DFT results

TiSi2 (space group P6_222, hexagonal), C40-type, sheared along [-12-10] on the (0001) plane, remaining stresses relaxed to zero by r2SCAN meta-GGA -> distance between the Si-Si neighbours that the load stretches most (at 0% shear strain) 2.552 Å, distance between the Si-Si neighbours that the load stretches most (at 1.4% shear strain) 2.552 Å, distance between the Si-Si neighbours that the load stretches most (at 3.5% shear strain) 2.555 Å, distance between the Si-Si neighbours that the load stretches most (at 7% shear strain) 2.562 Å, distance between the Si-Si neighbours that the load stretches most (at 10.5% shear strain) 2.575 Å, distance between the Si-Si neighbours that the load stretches most (at 14% shear strain) 2.595 Å